DFT results

formula & space group & method & volume per atom [Å³/atom] \\
\hline
cubic perovskite CsCdF3 & Pm-3m & LDA & 16.7 \\
Rb3LiV2O7 & C2221 & PBE+U & 18.4 \\